With r²SCAN, we obtain for MoTe2O7 (010) (space group P21/c) (outermost layer O, subsurface O, Te, O and MoO, from the bulk band edges) an ionization energy of 7.97 eV.

Calculations on SrCu2Se2O6Cl2 (101) (space group P21) (outermost layer Cl, subsurface CuCl, SeO and SrO, from the bulk band edges) with r²SCAN yield an ionization energy of 7.24 eV.

Calculations on the (100) surface of Ba2CrO5 (space group C2/m) (ending in O over Cr, from the bulk band edges) with r²SCAN yield an ionization energy of 5.76 eV.

With r²SCAN, we obtain for TiCa4N4 (001) (space group P-1) (outermost layer Ca, subsurface CaN, from the bulk band edges) an ionization energy of 2.29 eV.